With r2SCAN+rVV10, we obtain for BaBi2Te4 (Pnma) a formation energy of -0.79 eV atom⁻¹.
Calculations on hexagonal RbSc4Zr2B10O2 (P-6m2) with r²SCAN yield a bulk elastic modulus of 179 GPa.
Calculations on Mg2AuInS4 (Pmn21) with r²SCAN yield a net magnetization of 0.00 μB/atom.
Calculations on the (001) surface plane of monoclinic Sc8C2N3 (C2/m) with r²SCAN yield a γ_surf of 1.79 J/m².
With r²SCAN, we obtain for tetragonal hafnium tantalum nitride HfTa2N (P4/nmm) a net magnetization of 0.00 μB/atom.
With r²SCAN, we obtain for trigonal MgB10N10 (P3m1) a calculated energy gap of 1.81 eV.
With r²SCAN, we obtain for rhombohedral LiMgB3C3 (R-3c) a formation energy of -0.26 eV atom⁻¹.
With r²SCAN, we obtain for the (001) surface plane of tetragonal barium indium oxide Ba3In2O6 (I4/mmm) a γ_surf of 0.67 J/m².
Calculations on the (101) surface plane of monoclinic cesium thallium lead bromide Cs8TlPb8Br23 (Cm) with r2SCAN+rVV10 yield a γ_surf of 0.22 J/m².
Calculations on K2Ag8MnAl5F28 (P4/m) with r2SCAN+rVV10 (remark: the magnetic order is undecided) yield a maximum atomic magnetic moment μ_max of 3.24 μ_B, a magnetization of 0.08 T and an energy by which FM order is favored over the best competing order of 0.0 meV per magnetic atom.
Calculations on ZrGeO4 (I41/a) with HSE yield a formation energy of -2.66 eV atom⁻¹.
With r²SCAN, we obtain for ZnTa2N4 (Fd-3m) a bulk elastic modulus of 223 GPa.
With r²SCAN, we obtain for cubic Hf-Os-Ir-Al compound HfOsIrAl (F-43m) a formation energy of -0.90 eV atom⁻¹.
Calculations on monoclinic MgNb8Ge4C6 (P2/m) with r²SCAN yield an average volume per atom of 14.7 Å³ per atom.
Calculations on triclinic silver manganese thorium fluoride Ag8Mn7ThF48 (P-1) with HSE yield an average volume per atom of 14.4 Å³ per atom.
With r2SCAN+rVV10, we obtain for cubic Na-Sr-Bi compound NaSrBi6 (Fm-3m) an average volume per atom of 30.6 Å³ per atom.
Calculations on monoclinic lutetium protactinium oxide LuPaO4 (C2/m) with HSE yield a calculated energy gap of 4.52 eV.
With r2SCAN+rVV10, we obtain for the (31-1) surface of Zn2BeS3 (Cc) a γ_surf of 0.67 J/m².
Calculations on the (100) surface plane of monoclinic Fe2O(NO3)4 (C2) with r2SCAN+U+rVV10 yield a γ_surf of 0.28 J/m².
Calculations on Ba3AlHO4 (Pnma) with a fit to the RPA's screening (on r2SCAN's bands) yield a screening wave vector of 1.33 Å⁻¹.
Calculations on cubic strontium cobalt arsenide SrCoAs (P2_13) with HSE yield a calculated energy gap of 1.23 eV.
With r²SCAN, we obtain for Zr6Pd16Si7 (R3m) an average volume per atom of 15.7 Å³ per atom.
With r²SCAN, we obtain for tetragonal barium nickel oxide Ba3NiO5 (I4/mcm) a bulk elastic modulus of 78 GPa.
With r²SCAN, we obtain for hexagonal yttrium magnesium nitride Y2Mg3N4 (P6_3/mmc) a calculated energy gap of 1.66 eV.